compound, space group, case, theory, result
YLuNb2O8, "C2, no. 5", 1 + 1 superlattice, MACE-MPA-0+D3(BJ) (machine-learned potential), cell volume per atom 12.2 Å3/atom
Rh8CuNi, P4/mmm, 1 + 1 superlattice, PBEsol, formation energy 0.04 eV per atom